| compound | system | functional | remark | energy relative to AbBcA BaAcB stacking [meV per unit cell] | interlayer separation measured between the facing planes of atoms [angstrom] | potential step ΔV (upper minus lower vacuum) [mV] |
|---|---|---|---|---|---|---|
| a bilayer of α-In2Se3 (fourfold side down) midway between AbBcA BaAcB and AbBcA CbBaC stacking | sites lettered from the bottom, anions in capitals | DFT (LDA) | not checked against measurements; rough, as the gap is nearly or fully closed; a layer's own planes slip at some shifts, so it may keep its form only by symmetry | 22.45 | 2.994 | -2057.5 |